Calculated properties

Crystal	Space group	System	Functional	Result
CsRbKSnBS5	P-1	-	r2SCAN+rVV10	modulus of rigidity 8 GPa; Young's modulus 22 GPa
SnAl2MgNa4O8	C2	-	r²SCAN	magnetic moment 0.0 Bohr magnetons per atom
RuLuLaBaSiO3 (001)	P4/nmm	-	r²SCAN	WF 1.4 eV
Ca5Pd24Ag3	Cmm2	(101) surface	r²SCAN	specific surface energy 1.4 J/m2
SnSiO3	R-3	-	r²SCAN	density 4.54 g/cc; energy relative to competing phases 60 meV atom⁻¹; E_coh per atom 5.60 eV atom⁻¹
ZnRh2Mn	Fm-3m	-	r²SCAN	largest atomic magnetic moment 3.74 μB; magnetization 0.00 T; absolute value of the spin polarization at E_F 0.00 %; E(lowest non-FM order) − E(FM) -158 meV per magnetic atom
gadolinium hydride oxide	Pnma	-	r²SCAN	magnetic moment 0.0 Bohr magnetons per atom
MgCa2GeS4	P3m1	-	r²SCAN	donor level depth E_C − E_D (hydrogenic model) 13.9 meV; hydrogenic donor radius 30.0 angstrom; static dielectric constant for point-charge screening 16.9
BiGaO4	Cmmm	-	r²SCAN	magnetic moment 0.0 Bohr magnetons per atom
Al4CaLi2Te8	P-4	-	r²SCAN	cell volume per atom 33 Å³/atom
NbTa15CuAg15O48	P1	-	r2SCANh	calculated E_g 1.8 eV
CaSnS3O12	R3c	-	r2SCANh	E_f -1.8 eV atom⁻¹
WTa	Fd-3m	Cu at infinite dilution	r²SCAN	enthalpy of solution of Cu 1.24 eV; solution enthalpy ΔH_sol of Cu at the solid solubility limit 1.24 eV; change in supercell volume due to one Cu atom -4.7 Å3; heat of solution at saturation minus that from the element 0.00 eV
VZr6Br11 (01-1)	P-1	-	r2SCAN+rVV10	specific surface energy 0.2 J/m2
VLi2NaSi4O12	P21	-	HSE	calculated E_g 4.7 eV
ZnP2	Pna21	-	HSE	assured hole density-of-states effective mass (HSE06) 0.90 m0
GaNiGe (201)	Cmce	-	RPA, on RPBE's structures	CO adsorption energy E_ads calculated within the random-phase approximation (RPA) -0.96 eV
Al2SbAs	C2	-	G0W0 with spin-orbit coupling	calculated E_g 1.9 eV
In26MoP27	F-43m	-	r2SCAN+rVV10	magnetic moment 0.1 Bohr magnetons per atom
NaBa4Lu3H6O6	P21/c	-	a fit to the RPA's screening (on r2SCAN's bands)	inverse screening length μ 1.29 Å⁻¹
GdHf16VC9N36	P3	-	HSE	calculated E_g 2.7 eV
IrBi18Y5O36	P-3	-	r²SCAN	magnetic moment 0.0 Bohr magnetons per atom
MgRb2Se2	Ibam	-	r2SCAN+rVV10	magnetic moment 0.0 Bohr magnetons per atom
Na3Si2B6	P-3m1	-	r²SCAN	density 2.14 g/cc; energy relative to competing phases 27 meV atom⁻¹; E_coh per atom 4.63 eV atom⁻¹